Simulation summary

| crystal | symmetry | case | theory | remark | result |
|---|---|---|---|---|---|
| amorphous SiO2 with 4.1 OH per nm² | - | acetylacetone (enol) adsorbed, 1.45 nm² cell, gas at 10 Pa | transition-state theory on ωB97M-V//r2SCAN+rVV10 | not checked against measurements; one patch of a glass that a learned potential made; the slab has a lower form | log10 of the equilibrium fractional coverage by the intact molecule, ignoring reactions (250 °C) -3.6 |
| non-resonant production of the fragment ion pair La⁺ + OH⁻ by electron impact on gaseous La(OH) | - | - | ωB97M-V//ωB97X-D3(BJ) | not checked against measurements; an atom's spin-orbit lowering may be too small | thermochemical threshold energy at 0 K 9.19 eV |
| gaseous ZnO | - | name: zinc monoxide | ωB97M-V//ωB97X-D3(BJ) | spin-contaminated; the neutral has a lower form | adiabatic electron affinity 2.24 eV |
| amorphous WO3 with 4.1 OH per nm² (a model of tungsten's native oxide) | - | reaction [C5H13O2Si]* + Ru(tmm)(CO)3 → [C5H13O2Si]Ru(tmm)(CO)2* + CO (Ru(tmm)(CO)3 = tricarbonyl(trimethylenemethane)ruthenium) at a full inhibitor layer of trimethoxy(propyl)silane (bound by Si(nPr)(OMe)3 + H* → SiC5H13O2* + CH4O; 2.0 per nm²), less one molecule per cell,, 1.46 nm² cell, gas at 10 Pa | transition-state theory on optB88-vdW//r2SCAN+rVV10 | not checked against measurements; an unconfirmed saddle; one patch of a glass that a learned potential made; with estimated vibrations | log10 of the rate constant of the reaction from the adsorbed state in s⁻¹ (250 °C) -6.1 |
| unimolecular decomposition of the free RuCl2Br cation to Br + RuCl2⁺ | - | - | ωB97M-V//ωB97X-D3(BJ) | not checked against measurements; a ground state's spin is unsure | dissociation energy at 0 K 1.93 eV |
| (1 1 -2 12) symmetric tilt grain boundary about the [1-100] axis in hcp Ru | - | - | LAK + Landauer transport | the same calculation in r2SCAN missed its lab check | specific resistance 0.682 fΩ m²; mean electron reflection probability 54.2 %; Landauer conductance per area 0.7947 ×10¹⁵ S/m² |
| H/Si(110) (H-capped everywhere but the reacting site) | - | band of the Si-H stretch of SiH bonded to three Si (2 modes per cell) at the reacting site before the step SiH3* → SiH* + H2(g) (at two bonded surface atoms (Ge-SiH3 and Ge-H)), simulation cell of 1.3 nm² | r2SCAN+rVV10 | not checked against measurements; this method's intensities are noisy on Si and Ge, and weak ones by twofold or more | infrared intensity (per cell, field normal to the surface) 15 km/mol |
| Zr4Al3 | P6/mmm | - | r²SCAN | not checked against measurements | Fermi surface area summed over both spins 17.7 Å⁻²; mean Fermi velocity 5.46 ×10⁵ m/s; density of states at the Fermi level 0.451 states/(eV atom) |
| beta-Ga2O3 | - | P_O center, charge 0, spin 1/2, on the O site with 3 Ga at a mean 1.91 Å, about Cs symmetry, nucleus: O with 3 Ga at 1.85 to 1.95 Å, 2.83 Å from the atom with the most spin, mean of 2 alike | HSE | this charge is never the stable one | net p spin on the atom (in its PAW sphere) 0.042 electrons |
| low-density non-crystalline InGaZnO4 (mass density 4.75 g/cm³) | - | O vacancy (charge +1; the missing O was bonded to 3 In; nearest metals In at 2.1 Å, In at 2.3 Å, In at 2.5 Å, Ga at 3.2 Å and Zn at 3.6 Å) | r²SCAN | not checked against measurements; a learned potential made the glass; it may ionize in a larger cell; this form is never the stable one in HSE06 | standard deviation of the whole ESR pattern from In, Ga and H hyperfine splittings 196.5 mT; standard deviation of the whole ESR pattern from In, Ga and H hyperfine splittings (without the nucleus that adds most) 120.8 mT; participation ratio of the spin (as a share of a cell of about 170 atoms) 0.221 |
| rutile TiO2 | - | (101) film at -3% biaxial strain, space group P21/c | HSE06 on r2SCAN+rVV10 geometries | not checked against measurements | theoretical band gap 3.42 eV |
| [Ba(H2O)9]²⁺ + C2H4NO2⁻ = [Ba(C2H4NO2)(H2O)8]⁺ + H2O (aqueous) | - | ligand, in any protonation state: glycinate | r2SCAN-D4/SMD//B3LYP-D4 with 12 explicit outer waters | the same calculation in ωB97M-V/SMD missed its lab check; the method's mean absolute error on like measurements is 1.9 log units | log10 of the binding constant at 25 °C -1.0 |
| Ni5Al3 | Cmmm | Ni_i center, with lattice parameters ordered a < b | RPBE + transition-state theory with r2SCAN vibrations | the same calculation in r2SCAN missed its lab check on diffusion in compounds | log10 of the defect's own diffusion coefficient in cm²/s at 300 °C (along a) -6.8 |
| HF-aided aqueous reaction of water with the SiO2 model cluster Si(OSiH3)(OH)2-OSiH3 that breaks the Si–O bond | - | plus 3 explicit H2O, etchant conc. 1 M, proceeding associatively | ωB97M-V/SMD//B3LYP-D4 | this method missed its lab check | electronic energy of the reactant complex relative to the separated reactants -43.2 kJ/mol; electronic energy of the first transition state relative to the separated reactants (Si-O forms) -8.1 kJ/mol; electronic energy of the first intermediate relative to the separated reactants (adduct) -15.4 kJ/mol; electronic energy of the second transition state relative to the separated reactants (3 H transfers) 18.0 kJ/mol; electronic energy of the second intermediate relative to the separated reactants (adduct) 5.8 kJ/mol; electronic energy of the third intermediate relative to the separated reactants (adduct) 9.3 kJ/mol |
| an O vacancy near the interface of amorphous SiO2 on amorphous InGaZnO4 (model 2) | - | 1.7 Å into the amorphous SiO2 from interface 1, at a site bonded to 2 Si, Fermi level at the VBM of amorphous InGaZnO4, against O2 molecules | r²SCAN | one site in one model; includes a wider rearrangement of the stack; not converged with the cell's size; not checked against measurements | formation energy (charge +2) 3.15 eV |
| gaseous MoMeF4 | - | name: tetrafluoro(methyl)molybdenum | ωB97M-V//ωB97X-D3(BJ) | - | change in the anion's energy on relaxing from the neutral's geometry -0.83 eV |
| monoclinic ZrO2 | P21/c | Os_Zr center, energetically preferred configuration in each charge state | DD-r2SCAN | the supercell may bias an open shell's anisotropy; not checked against measurements | lowest principal value of the elastic dipole (positive if it expands the crystal) (charge +1, Fermi level at the valence band top) -12.8 eV; middle principal value of the elastic dipole (positive if it expands the crystal) (charge +1, Fermi level at the valence band top) -2.4 eV; highest principal value of the elastic dipole (positive if it expands the crystal) (charge +1, Fermi level at the valence band top) 4.6 eV |
| C | Fd-3m | Al on C's site next to O on C's site, in its lowest form at each charge | DD-r2SCAN | - | transition level above valence band (0/-1) 3.18 eV; pressure coefficient of the transition level's height above the valence band (0/-1) -2 meV/GPa; pressure coefficient of the transition level's depth below the conduction band (0/-1) 8 meV/GPa |
| amorphous phase of In-Ga-Zn-O with 3:1:2 cation stoichiometry | - | O atom (neighbours Ga at 2.02 Å (which has 6 O), In at 2.17 Å (6 O), In at 2.19 Å (6 O), In at 2.22 Å (6 O)), quenched structure 3, no defects | r²SCAN | not checked against measurements; a learned potential made the glass | initial-state O 1s binding-energy shift (relative to its element's mean in the defect-free film) -0.34 eV |
| aqueous conversion of [Zn(C2O4)2(H2O)]²⁻ (trigonal bipyramidal, singlet, ligand bound by 4 carboxyl O) to [Zn(C2O4)2]²⁻ (tetrahedral, singlet, ligand bound by 4 carboxyl O) | - | balanced by liquid water; ligand, in any protonation state: oxalate | ωB97M-V/SMD//B3LYP-D4 with no outer waters | not checked against measurements | standard Gibbs energy change at 25 °C 11.9 kJ/mol |
| 1T-HfS2 | P-3m1 | W on Hf's site | HSE | spin-orbit coupling matters here, and is left out; less sure for a partly filled d or f shell | transition level above valence band (+2/+1) 0.37 eV; transition level below conduction band (+2/+1) 1.47 eV; transition level above valence band (+1/0) 0.71 eV; transition level below conduction band (+1/0) 1.13 eV; transition level above valence band (0/-1) 1.11 eV; transition level below conduction band (0/-1) 0.72 eV |
| a-SiC:H (42 at.% H, Si40C44H60) | - | one Ne atom, most stable site in a single supercell, center 2.13 Å from the nearest unperturbed host atom, shortest guest–host distance d(Ne–H) = 2.15 Å | PBE0-D3(BJ) on r2SCAN+rVV10 geometries | not checked against measurements; the glass is a bond-switching model | solution energy (from the free gas, negative if bound) 0.07 eV |
| (2×2) reconstruction of clean GaAs(111)A | - | reaction SiH4(g) → SiH3* + H* (dissociative adsorption; SiH3 goes to the As atom and H to the Ga atom) at two bonded surface atoms (bare Ga and bare As), surface supercell of 1.66 nm² | r2SCAN+rVV10 | - | Bader charge of the reacting Ga atom at the transition state 0.78 e; Bader charge of the reacting As atom at the transition state -0.87 e; Bader charge of the reacting Si atom at the transition state 2.37 e; Bader charge of the reacting H atom at the transition state -0.44 e |
| F_O in amorphous In-Ga-Zn-O (In:Ga:Zn = 1:3:6) | - | O site, original bond lengths 1.83 Å (Ga) and 1.94, 1.94, 2.40 Å (Zn), Fermi energy at the CBM, relative to ½F2 and ½O2 | HSE | a learned potential made the glass; not checked against measurements; one site in one model | formation energy (charge +1) -0.49 eV; formation energy (charge -1) 0.78 eV |
| pristine NiAl (110) facet | - | surface Ni atom (bonded to 6 Al and 3 Ni, and to S of the adsorbate; 0.1 Å below the adsorbate-free surface's top heavy atom) beside intact adsorbed thiophene, surface coverage 1.08 nm⁻² | r2SCAN ΔSCF on r2SCAN+rVV10 geometries | its lab check passed, but had no case like this | core-level Ni 2p3/2 binding energy (from the Fermi level, calibrated to one measured line) 852.86 eV; core-level Ni 2p3/2 binding-energy shift (relative to the substrate's own line) -0.01 eV; initial-state part of the Ni 2p3/2 shift (relative to the substrate's own line) 0.02 eV; final-state (screening) part of the Ni 2p3/2 shift (relative to the substrate's own line) -0.03 eV |
| gadolinium–scandium co-doped tetragonal ZrO2 (P42/nmc), on 3.12% and 3.12% of cation sites respectively, with 1.56% of O sites vacant as compensation | - | fully relaxed, single Zr30GdScO63 SQS | GGA-PBEsol | not checked against measurements | mean optical permittivity 5.52 |
| interstitial O2 in an amorphous In–Ga–Zn oxide with atomic ratio In:Ga:Zn = 1:1:4 | - | referenced to O2 gas with the Fermi level at the bottom of the conduction band, in the configuration beside a void that for defect charge 0 is triplet O2, one oxygen atom bonded to no metal and the other to zinc at 2.38 Å | HSE06 (relaxed in HSE06) | a learned potential made the glass; not checked against measurements, and a related check on crystals missed; without dispersion; one site in one model | formation energy (charge 0) 1.33 eV; formation energy (charge -1) 0.38 eV; formation energy (charge -2) -0.25 eV |
| monoclinic HfO2 | - | V_O-W_Hf, energetically preferred configuration in each charge state | r²SCAN | not checked against measurements | transition level above valence band (+1/0) 3.03 eV; pressure coefficient of the transition level's height above the valence band (+1/0) 10 meV/GPa; pressure coefficient of the transition level's depth below the conduction band (+1/0) -5 meV/GPa |
| gas-phase reaction Ge(iBu)Cl3 → GeCl3 + iBu | - | - | a collision-limit estimate on CCSD(T)//PBE0-D3(BJ) | not checked against measurements | log10 of an upper bound on the high-pressure rate constant in s⁻¹ (200 °C) -16.6; log10 of an upper bound on the high-pressure rate constant in s⁻¹ (300 °C) -10.2; log10 of an upper bound on the high-pressure rate constant in s⁻¹ (400 °C) -5.6 |
| α-PbO2-type TiO2 with 5 Sn for Ti in 8 formula units | - | one quasi-random cell, stress-free | GGA-PBEsol | the same calculation in r2SCAN+rVV10 missed its lab check; these methods wrongly put other TiO2 phases below rutile; the α-PbO2-type cell's phonons weren't tested | energy relative to the rutile phase -4.7 meV per formula unit |
| tetragonal perovskite BaTiO3 | - | W_i center | r²SCAN | the perfect host is probably unstable at 0 K; the guest may have taken a host atom's site; this charge state isn't settled | Bader charge of the W atom (defect charge +6) 3.07 e; Bader charge of the W atom (defect charge +4) 2.89 e; Bader charge of the W atom (defect charge +3) 2.64 e |
| bare cubic TaN(100), distorted | - | Mo(CO)6 adsorbed, supercell area of 1.54 nm² | r2SCAN+rVV10 | a structure isn't fully relaxed; the ideal slab's distortion is peculiar to this cell | change in the cell's dipole moment on adsorption (positive if its positive end points outward) -1.07 e Å; change in work function on adsorption 1.17 eV; zero-point correction to the adsorption energy -0.02 eV; harmonic entropy of adsorption (250 °C, 1 bar) -268 J/(mol K) |